First-principles data

Calculations on HfB12 (Fm-3m) (element: Hf) with r2SCAN, harmonic yield a 1D u_rms(Hf) at 298 K (r2SCAN) of 0.08 Å.